DFT results

* tetragonal Mn1 Ni2 (110) in I4/mmm, 5.6 Å thick layer: GGA-PBE surface energy σ 1.88 J m⁻²
* orthorhombic ordered Sn₀.₅Si₀.₅O₂ in C222₁: DFT-LDA (remark: doubtful: it includes the strain energy of another functional's geometry) ΔHf -2.35 eV atom⁻¹
* Hg2 Th1, film with its surfaces parallel to the (112̄0) planes, ~7 Å thick, outermost Hg replaced by In: GGA-PBEsol nearest-neighbor distance averaged over all atoms 3.016 Å, thickness excluding van der Waals radii 5.272 Å, first-neighbor distance from a substitutional site to the film's host atoms 2.923 Å
* trigonal Ag3 Co3 Cu3 In2 Pd1 in P3m1: GGA-PBEsol mass density 9.025 g/cc, nearest-neighbor distance averaged over all atoms 2.541 Å, lattice parameter along the a axis 4.867 Å, length of lattice vector c 9.211 Å, mean In–neighbor distance (9 nearest neighbors) 2.735 Å, mean Pd–neighbor distance (9 nearest neighbors) 2.691 Å
* monoclinic ordered Cd₀.₂₅Zn₀.₇₅S₀.₇₅Se₀.₂₅ in Cm, neutral S vacancy defect (VS) (site 3 of 3), +1.6% biaxial epitaxial strain on (001) (ordered-phase indexing), 32-atom simulation cell: r²SCAN calculated max. energy gap near EF 1.727 eV, calculated energy gap between occupied and unoccupied states 1.727 eV
* tetragonal ordered YSc₀.₅In₀.₅N₂ (100) in I4/mmm, 7.2 Å thick layer: DFT-LDA E_vac − E_VBM 3.56 eV
* orthorhombic Ag1 Ca2 Ge1 in Amm2: PET-OMAD-S (machine-learned potential) (remark: without LO-TO splitting) ω_max(Γ) 198 cm⁻¹
* orthorhombic B2 Co1 Fe1 (100) in Pmn2₁, 4.5 Å thick layer: GGA-PBEsol surface energy σ 3.45 J m⁻²
* VFe2Al in Fm-3m, (110) surface, 8.0 Å film: GGA-PBEsol (remark: doubtful) calculated band gap Eg 0.00 eV
* ordered ScSb₃Se₀.₅S₀.₅Te₅, 2D form: GGA-PBE (remark: doubtful) conduction band minimum below the vacuum level 4.02 eV
* hexagonal Li8 O6 Ti1 in P6₃cm, neutral interstitial F (Fᵢ), supercell size: 30 atoms: PBE0 calculated energy gap between occupied and unoccupied states 4.005 eV, net magnetic moment of the simulation cell (spin only) 1 Bohr magnetons, largest on-site spin moment 0.488 Bohr magnetons
* orthorhombic ordered PtGe₀.₅Si₀.₅ (100) in Pmn2₁, 5.4 Å thick layer: GGA-PBEsol E_vac − EF 4.83 eV
* tetragonal Lu1 S4 V1 in I4₁/amd: vdW-DF-C09 ΔHf -1.37 eV atom⁻¹
* Hf2NbTi2C5 in Imm2: MACE-MPA-0 (machine-learned potential) wavenumber of the lowest-lying optical phonon at the Brillouin zone centre (negative if imaginary) 131.9 cm⁻¹
* monoclinic Cu2 Ni3 Sn2 in C2/m: MACE-MPA-0 (machine-learned potential) bulk modulus B0 85 GPa
* o-HfO₂ (100) in Pca2₁, 10.4 Å thick layer: SCAN E_vac − E_VBM 7.52 eV
* monoclinic ordered Ga₀.₇₅Al₀.₂₅As₀.₇₅Sb₀.₂₅ (010) in Cm, 4.1 Å thick layer: rSCAN (remark: doubtful: it includes the strain energy of another functional's geometry) surface energy σ 0.53 J m⁻²
* monoclinic Co1 Fe5 Ni4 (110) in P2/m, 4.3 Å thick layer: GGA-PBEsol E_vac − EF 4.62 eV
* As1 Ge1 Se1, neutral Ge vacancy defect (VGe) (site 1 of 2) in a sheet, supercell size: 24 atoms: PBE+D3(BJ) E_vac − E_VBM 4.97 eV
* orthorhombic Ge1 Sc2 Se1 Te3 (100) in Imm2, 8.6 Å thick layer: PW91 E_vac − E_VBM 4.64 eV
* rhombohedral Al1 O6 Sc3 in R3, neutral O vacancy defect (VO) (site 2 of 2), supercell size: 40 atoms: GGA-PBEsol average outward displacement of the defect's nearest neighbors 0.018 Å, maximum atomic displacement in the host lattice 0.042 Å
* orthorhombic Ge4 Nb1 Ti1 (110) in F222, 4.4 Å thick layer: GGA-PBE surface energy σ 1.06 J m⁻²
* Ta3CN2 in Ama2, (010) surface, 13.6 Å film: GGA-PBEsol density of electronic states g(E) within roughly 0.2 eV on either side of the Fermi level 0.382 states/eV per atom
* B1 PbSe (001), 18.5 Å thick layer: revPBE (remark: doubtful: it includes the strain energy of another functional's geometry) surface energy σ 0.11 J m⁻²
* trigonal C12 Si9 Ta2 Zr1 in P31m: SevenNet-l3i5 (machine-learned potential) bulk modulus B0 192 GPa
* rhombohedral Co1 Ge2 Ni1 Si2 in R3m, Pd incorporated on the Co sublattice (PdCo), 1-in-4 replacement: GGA-PBEsol density of electronic states g(E) within roughly 0.4 eV on either side of the Fermi level 0.294 states/eV per atom
* Mo1 Nb1 Se4, Ga incorporated on the Nb sublattice (GaNb) in a sheet, 16.7% Ga-doped: GGA-PBE E_vac − EF 5.43 eV
* trigonal Al2 In1 Sb3 (112̄0) in P3m1, 6.6 Å thick layer: GGA-PBE conduction band minimum below the vacuum level 4.76 eV
* monoclinic In2 Ni3 Sb2 (010) in Cm, 8.1 Å thick layer: MACE-MPA-0 (machine-learned potential) surface energy σ 0.85 J m⁻²
* orthorhombic C1 N3 Ti4 in Pmmm, Cl incorporated on the N sublattice (ClN) (site 2 of 2), 16.7% Cl-doped: LAK density of electronic states g(E) within roughly 0.4 eV on either side of the Fermi level 0.399 states/eV per atom
* rhombohedral NaNbO₃ in R3c, Zn incorporated on the Na sublattice (ZnNa), 12.5% Zn-doped: mBJ calculated max. energy gap near EF 3.106 eV, calculated energy gap between occupied and unoccupied states 0.000 eV [experimental value: undoped NaNbO3 (Pbcm): band gap 3.4 eV (photoconductivity)]
* α-PbO₂ (100) in Pbcn, 10.1 Å thick layer: GGA-PBEsol E_vac − E_VBM 7.74 eV